DFT results

1. Ag5Se2S (Imm2), (100) surface, 10.9 Å film: r²SCAN (remark: doubtful: it includes the strain energy of another functional's geometry) specific surface energy 0.26 J m⁻²
2. NbMoN(110) surface (P4/nmm), 8.7 Å thick layer: PET-OMAD-S (machine-learned potential) specific surface energy 2.18 J m⁻²